DFT results

Q: What does DFT (PBEsol) give for YScRh<sub>2</sub>Te<sub>2</sub> (space group P-4m2)?
A: The enthalpy of mixing ΔH<sub>mix</sub> from the F-43m end members ScRhTe and YRhTe is 9.644 meV per atom.

Task: estimate the SCAN result for Y<sub>3</sub>ScRh<sub>4</sub>Te<sub>4</sub> (space group P-43m) (remark: doubtful: it includes the strain energy of another functional's geometry).
Answer: enthalpy of mixing ΔH<sub>mix</sub> from the F-43m end members ScRhTe and YRhTe 8.183 meV per atom